Computed values

We ran DD-PBE0 on HSE06 geometries on C<sub>B</sub>–V<sub>N</sub> in h-boron nitride (at the measured lattice, charge +1, spin 1/2, about C2v symmetry, nucleus: B with 3 N at 1.44 to 1.50 Å, 2.45 Å from the atom with the most spin, mean of 2 alike) and found that its isotropic ¹¹B hyperfine coupling constant is 6.74 MHz, its b(¹¹B) (A∥ = a + 2b) is 1.75 MHz, its e²qQ/h for ¹¹B is 3.64 MHz and its Voronoi atomic spin population ρ is 0.008 electrons.